Simulation summary

Formula & Symmetry & System & Functional & Result \\
\hline
HPbSeCl & #12 & +1.5% biaxial strain in the (001) plane & DFT-LDA & computed minimum direct band gap 1.669 eV \\
RuRh₂Ag & #156 & on the lattice of RuCo2Ag & DFT (r2SCAN) & N(E) within ~0.2 eV of EF 1.164 states/eV per atom; mean magnitude of the group velocity on the Fermi surface 3.474 10⁵ m/s \\